| compound | space group | case | experimental value | method | remark | result |
|---|---|---|---|---|---|---|
| Mg2SiO4 | Cmc2_1 | molybdenum incorporated on the silicon sublattice, site fraction 1/6 | - | r²SCAN+D3(BJ)-ATM | - | M_tot per cell 2 μ_B |
| KNaLiLaI6 | R3 | - | - | B1WC | - | calculated energy band gap 4.6 eV |
| Pt2Al3 | P-3m1 | - | - | HSE06 hybrid DFT | - | density of states N(E) averaged over approximately E_F ± 0.4 eV 0.173 states/eV per atom |
| RbKNaSb | F-43m | (110) facet, 5.8 Å thick film | - | r2SCAN meta-GGA | - | surface energy γ 0.2 J/m^2 |
| Cd4HgS4Se | Cm | - | - | Stillinger-Weber (force field) | without LO-TO splitting | highest optical phonon frequency at Γ 373 cm⁻¹ |
| Cs2HOCl | P21/m | - | - | TASK | - | calculated minimum direct band gap 6.682 eV |
| SnMoSe3Te | Pm | sheet, 2 layers | - | MVS | - | density of states N(E) averaged over approximately E_F ± 0.2 eV 0.403 states/eV per atom |
| Nb4B2SnS | P-6m2 | - | - | DFT (PBEsol) | - | c33 290.5 GPa; c44 143.8 GPa; ν_VRH 0.253; longitudinal wave velocity of the polycrystalline aggregate 6.544 km s⁻¹; polycrystalline transverse sound velocity 3.765 km s⁻¹; Debye temperature from elastic constants 505.4 K |
| In3Ga3AlSb7 | P1 | neutral antisite aluminum on the indium sublattice (site 1 of 3), 28 atoms per supercell, pure elements as reference | - | HSE06 hybrid DFT | - | formation energy E_f -0.1 eV |
| Hg2Zn2S3Te | Pm | Sb substituting for Te (next to 3 Hg and 1 Zn), 1 in 4 | - | r²SCAN+D4 | - | energy of substitution 0.9 eV |
| Be3N2 | P63/mmc | (10-10) surface, 9.8 Å film | - | DFT (PBEsol) | - | surface energy γ 1.9 J/m^2 |
| CoNi | R-3m | - | CoNi (Fm-3m): saturation moment per atom 1.2 μB (extrapolated to 0 K and infinite field, magnetic induction) | vdW-DF-C09 | - | net spin moment 1.1 μB per atom |
| Pt2Se3Te | P2/m | - | - | r²SCAN+rVV10 | - | lattice constant a 6.599 angstrom; cell parameter along the b axis 3.813 angstrom; unit cell dimension c 10.52 angstrom |
| Hf4InGaN2 | P-6m2 | - | - | MS-B86bl | - | calculated energy band gap 0.0 eV |
| CuAl5 | P-6m2 | neutral missing aluminum atom (site 2 of 3), supercell size: 24 atoms, chemical potential limit: Cu-rich | - | LAK | doubtful: it includes the strain energy of another functional's geometry | formation energy E_f 0.5 eV |
| Ti2W3C2N3 | P3m1 | fluorine incorporated on the carbon sublattice (next to 6 W), site fraction 1/8 | - | DFT (PBEsol) | - | energy of substitution 2.8 eV |
| CaPtSn | P31m | zinc incorporated on the tin sublattice, site fraction 1/9 | - | r2SCAN meta-GGA | - | lattice constant a 7.354 angstrom; unit cell dimension c 4.204 angstrom; average nearest-neighbor distance at the 4-coordinate dopant site 2.797 angstrom; ΔV_atom/V_atom -0.978 % |
| Mg5NiO6 | C2/m | - | - | DFT (PBEsol) | - | maximum atom-resolved spin moment 1.523 μ_B |
| Y2Pt2Bi | P4/mbm | lutetium incorporated on the yttrium sublattice, site fraction 1/12 | - | r2SCAN meta-GGA | doubtful | density of states N(E) averaged over approximately E_F ± 0.4 eV 0.387 states/eV per atom |
| MgAgCuIn | F-43m | (110) facet, 4.6 Å thick film | - | r2SCAN meta-GGA | doubtful | density of states N(E) averaged over approximately E_F ± 0.2 eV 0.345 states/eV per atom |
| La3P2S | P-3m1 | (11-20) facet, 4.2 Å thick film | - | r2SCAN meta-GGA | - | electron work function 2.3 eV |
| BaMgSi | Pnma | (010) facet, 9.5 Å thick film | - | DFT (PBEsol) | - | valence band maximum below the vacuum level 3.0 eV |
| Fe3Co2Ni | P3m1 | - | - | PET-OMat-S (machine-learned potential) | not the ground state | lowest optical phonon frequency at Γ (imaginary shown as negative) 65.68 cm⁻¹ |
| chalcopyrite CuAlSe2 | - | tellurium incorporated on the aluminum sublattice, 25% Te-doped | undoped CuAlSe2 (I-42d): band gap 2.6 eV | HSE06 hybrid DFT | - | calculated widest DOS gap near the Fermi level E_F 0.356 eV; calculated gap between the highest occupied and lowest unoccupied levels 0.000 eV |
| Ta3Mo2Fe | P4/mmm | - | - | PBEsol+DMFT | - | largest long-lived d-shell local moment in the paramagnetic state 0.496 μ_B; largest instantaneous d-electron local moment 1.808 μ_B; effective mass enhancement 1.339 |
| Mo4N3 | Imm2 | - | - | r²SCAN+D3(BJ) | - | density of states N(E) averaged over approximately E_F ± 0.4 eV 0.426 states/eV per atom |
| CsH | P6_3/mmc | (10-10) facet, 7.4 Å thick film | CsH (Fm-3m): band gap 4.4 eV (at zero pressure) | HSE06 hybrid DFT | - | calculated energy band gap 2.4 eV |
| Ti2TaNi2Al5 | P4/mbm | neutral Ta-on-Ni antisite, 40-atom cell, from the pure elements | - | r2SCAN meta-GGA | - | formation energy E_f 2.8 eV |
| TaNb2 | Cmmm | (010) facet, 20.8 Å thick film | - | DFT-LDA | - | calculated energy band gap 0.0 eV |
| HFeO2 | P1 | neutral O vacancy (site 4 of 4), 32-atom cell | - | HISS | - | calculated widest DOS gap near the Fermi level E_F 4.376 eV; calculated gap between the highest occupied and lowest unoccupied levels 4.376 eV; M_tot per cell 0.000 μ_B; maximum atom-resolved spin moment 4.196 μ_B |
| La5Cu2Bi | I4/mcm | Ba substituting for La (12-fold site), 1 in 20 | - | r2SCAN meta-GGA | - | energy of substitution 0.4 eV |
| In3Al5N6P2 | P3m1 | neutral Al vacancy (site 1 of 5), 64-atom cell, from the pure elements | - | r2SCAN meta-GGA | - | formation energy E_f 5.6 eV |